Calculated properties

Within PET-OMat-S (machine-learned potential), LiFeNbO4 (Imma) (+3% shear strain between [100] and [010]) is found to have an elastic strain energy of 0.384 meV atom⁻¹ and a shearing stress of 0.571 GPa.
SnWO5 (Pm) (+2.4% axial strain in the [100] direction) was studied in PBE, where its elastic strain energy equals 2.668 meV atom⁻¹ and its tension-positive uniaxial stress equals 2.345 GPa.
Within PBE+D3(BJ), Ca3AsSb (Pm-3m) (-2.4% axial strain in the [110] direction) is found to have an elastic strain energy of 3.038 meV atom⁻¹ and a tension-positive uniaxial stress of -1.273 GPa.
Within r²SCAN, Rh5B4 (P6_3/mmc) (-0.5% axial strain in the [11-20] direction) is found to have an elastic strain energy of 0.173 meV atom⁻¹ and a tension-positive uniaxial stress of -1.008 GPa.